{"compound": "Fe4ZrN5", "space_group": "No. 160", "method": "r²SCAN", "net magnetization [μB per atom]": 0.00}
{"compound": "KTlTe2", "space_group": "I4/mcm", "method": "HSE", "net magnetization [μB per atom]": 0.00}
{"compound": "SmSI", "space_group": "No. 59", "method": "GGA-PBE", "remark": "4f moments left out", "net magnetization [μB per atom]": 0.00}
{"compound": "SrZrN2", "space_group": "No. 166", "method": "r2SCAN+rVV10", "net magnetization [μB per atom]": 0.00}
{"compound": "Li7N2Br", "space_group": "P-6m2", "method": "r2SCAN+rVV10", "net magnetization [μB per atom]": 0.00}
{"compound": "Rb2BeCo2O4", "space_group": "P42/nnm", "method": "r²SCAN", "net magnetization [μB per atom]": 0.00}
{"compound": "Li5CuTe3", "space_group": "P3m1", "method": "HSEsol", "net magnetization [μB per atom]": 0.00}
{"compound": "Pa3HfS4", "space_group": "No. 221", "method": "r²SCAN", "net magnetization [μB per atom]": 0.00}